Simulation summary

According to LAK on r2SCAN geometries, P-doped 3C-SiC (F-43m, 7.6×10²⁰ cm⁻³, 1.56% of C sites substituted) (periodic array of neutral dopants, at the undoped r2SCAN lattice, no spin-orbit coupling) (remark: not checked against measurements) has a shift on doping of the lowest level into which the conduction band edge splits of -0.226 eV, a spectral weight of the lowest level into which the conduction band edge splits of 33 %, a shift on doping of the second-lowest level into which the conduction band edge splits of -0.020 eV and a spectral weight of the second-lowest level into which the conduction band edge splits of 66 %.